Calculated properties

With r2SCAN+U shifted to the HSE06 gap, we obtain for Ba1 F7 Fe1 Mg1 (P2$_1$/c, monoclinic) a refractive index extrapolated to infinite wavelength of 1.53, a high-frequency dielectric constant of 2.33, a refractive index at 589 nm of 1.54, a Δn(λ → ∞) of 0.015, a double refraction for 589 nm light of 0.017 and an Abbe number of 61.
Calculations on Cl2 O1 Pu1 (Immm, orthorhombic) with r2SCAN+rVV10 yield an absolute value of the nuclear quadrupole coupling constant of chlorine of 13.5 MHz and a highest NQR transition frequency for Cl of 6.91 MHz.
Calculations on Bi2 O6 W1 (Aea2, orthorhombic) with r²SCAN yield a mass per unit volume of 9.23 g/cm^3. Experimentally, Bi2 O6 W1 (Pca21) has a density of 9.5 g/cm³.
With r²SCAN, we obtain for Ag1 Ca4 (C2/c, monoclinic) a mass per unit volume of 2.42 g/cm^3.
Calculations on LiCm$_2$OsO$_6$ (P2$_1$/c, monoclinic) with r²SCAN yield a convex hull distance ΔE$_{hull}$ of 0.0 meV atom⁻¹, a cohesive energy per atom of 6.02 eV per atom, a mass per unit volume of 10.93 g/cm^3, a M$_{tot}$ of 11 μB per formula unit and a formation enthalpy with spin-orbit coupling of -2.578 eV per atom.
With r2SCAN+rVV10, we obtain for La5 S1 Te4 (I4/mmm, tetragonal) a density of states at the Fermi energy of 0.58 per eV per atom.
With r2SCAN+rVV10, we obtain for Br4 K1 S1 Ta1 (C2, monoclinic) an electron effective mass m$_e$* at 6° from c of 0.58 m0, an effective mass of conduction electrons along a direction inclined 6° to the reciprocal lattice vector a* of 3.4 m0 and a m$_e$* along b of 6.1 m0.
Calculations on 193Ir Mössbauer spectroscopy of Ba1 Ir2 Zn3 (Cmcm, orthorhombic) with r²SCAN yield a chemical isomer shift of Ir relative to iridium metal of -0.01 mm/s.
With r²SCAN, we obtain for F8 Ga1 In5 (I$\bar{4}$, tetragonal) an in-plane (ab) electron effective mass of 0.63 m0 and an electron effective mass m$_e$* along the c direction of 0.70 m0.
Calculations on Br3 H3 N1 Y1 (P$\bar{1}$, triclinic) with r2SCAN+rVV10 shifted to the HSE06 gap yield a refractive index extrapolated to infinite wavelength of 1.79, a high-frequency dielectric constant of 3.20, a refractive index at 589 nm of 1.83, a Δn(λ → ∞) of 0.051, a double refraction for 589 nm light of 0.056 and an Abbe number of 30.
With r²SCAN, we obtain for Ba2Ag4Sn3Sb (P-4m2) (remark: metallic, and in good metals electrons carry most of the heat) a Pugh's ratio B/G of 3.25, a compressional wave velocity of 3.25 km s⁻¹, a shear wave velocity of 1.52 km s⁻¹, a Debye-averaged speed of sound of 1.71 km s⁻¹, a T$_D$ of 169 K and a minimum lattice contribution to the thermal conductivity of 0.39 W/mK.
With r²SCAN, we obtain for Fe1 In1 Sc4 (C2/c, monoclinic) a Sc 3d projected DOS at the Fermi level (states/eV per Sc atom) of 0.85, a Fe 3d projected DOS at the Fermi level (states/eV per Fe atom) of 0.56, an In 5s projected DOS at the Fermi level (states/eV per In atom) of 0.016 and an In 5p projected DOS at the Fermi level (states/eV per In atom) of 0.45.
With r²SCAN, we obtain for Hf1 Mg1 Zn3 (Cmcm, orthorhombic) an interband part of Im ε(ω) at a photon energy of 0.5 eV of 83, an interband part of Im ε(ω) at a photon energy of 0.75 eV of 47, an interband part of Im ε(ω) at a photon energy of 1 eV of 36, an interband part of Im ε(ω) at a photon energy of 1.25 eV of 34, an interband part of Im ε(ω) at a photon energy of 1.5 eV of 29 and an interband part of Im ε(ω) at a photon energy of 2 eV of 23.
With HSE06, we obtain for Bi1 O8 Rb1 S2 (R$\bar{3}$, rhombohedral) a calculated E$_g$ of 6.01 eV.
With r2SCAN+rVV10, we obtain for matlockite-type BaHBr a Ba 5p orbital occupancy per atom of 6.0, a centroid of the occupied Ba 5p PDOS (E$_{VBM}$ = 0) of -11.59 eV, a H 1s orbital occupancy per atom of 1.7, a centroid of the occupied H 1s PDOS (E$_{VBM}$ = 0) of -0.70 eV, a Br 4p orbital occupancy per atom of 5.8 and a centroid of the occupied Br 4p PDOS (E$_{VBM}$ = 0) of -2.30 eV.
With HSE06, we obtain for ScAsO4·H2O (P-1) a calculated E$_g$ of 6.52 eV.